* monoclinic P21/c HfO2 co-doped with Y (6.25%) and Ta (6.25%) on the cation sublattice, on a (001) polar-phase template at -2% epitaxial strain, in its own energetically favored orientation, one Hf28Y2Ta2O64 quasirandom configuration: PBEsol (remark: not checked against measurements) calculated band gap (counting any defect levels) 3.64 eV